Calculated properties

formula & space group & case & measured & functional & remark & calculated E_g [eV] \\
\hline
KScS2(11-20) surface & No. 166 & 5.7 Å thick film & - & HISS & - & 3.08 \\
CuGe2As3(010) surface & No. 44 & 11.8 Å thick film & - & r²SCAN & - & 0.00 \\
diyttrium tritelluride (Y2Te3) & No. 70 & (001) surface, 19.3 Å thick film & - & HISS & - & 1.73 \\
MgHgZnS3 & Imm2 & (010) surface, 8.0 Å film & - & HSEsol & - & 2.48 \\
BiSbSeTe2 & No. 160 & two-dimensional crystal, 1-layer & - & HSE & - & 1.20 \\
MgNiSi(100) surface & No. 129 & 5.8 Å thick film & - & DFT-LDA & - & 0.00 \\
RuPt(110) surface & No. 129 & 5.7 Å thick film & - & HSEsol & - & 0.00 \\
NbRuAu(100) surface & No. 63 & 6.1 Å thick film & - & HSE & - & 0.00 \\
CrB-type scandium monosilicide(100) surface & - & 7.9 Å thick film & bulk ScSi (Cmcm): band gap = 0 eV (metallic, no gap) & DFT-LDA & - & 0.00 \\
SnGe2(001) surface & No. 141 & hydrogen-terminated film, 13.5 Å thick & - & HSE & - & 0.83 \\
K2Sn4SeS7 & No. 1 & - & - & HSE & - & 2.57 \\
MgHgSe2 & C2/c & - & - & DD-r2SCANH & - & 2.33 \\
Ga3BN2P2(11-20) surface & No. 156 & 5.0 Å thick film & - & WC & - & 0.96 \\
BaAgBiTe3 & P21/m & (010) surface, 9.0 Å film & - & DFT-LDA & - & 1.08 \\
Ni2CuAg5Al2 & No. 6 & - & - & WC & - & 0.00 \\
CoGa2 & No. 63 & - & - & MS-PBEl & - & 0.00 \\
SrHN & Cmcm & (001) surface, 8.1 Å film & - & HISS & - & 2.48 \\
NaBeP(11-20) surface & No. 187 & 9.1 Å thick film & - & DFT-LDA & - & 0.52 \\
Pb2CdTe3 & Immm & (001) surface, 19.9 Å film & - & HSE & - & 0.62 \\
BaSrSi(110) surface & No. 216 & 13.6 Å thick film & - & N12-SX & - & 0.35 \\
BaBi2O4 & C2/m & - & - & rev-vdW-DF2 & - & 2.66 \\
RbSrCl2Br(100) surface & No. 127 & 3.8 Å thick film & - & evGW0@r2SCAN & doubtful & 8.06 \\
Zr3Co2PtAl3(10-10) surface & No. 189 & 12.0 Å thick film & - & HSE & - & 0.00 \\
GaAlN2 & - & (010)-oriented slab, approximately 8 Å thick, with In on the outermost Ga sites & - & HSE & - & 2.39 \\